DFT results

crystal; symmetry; system; functional; computed bandgap energy [eV]
ordered Si0.625Ge0.375; P-43m; at a pressure of 2 GPa; GW (G0W0 from PBE); 0.88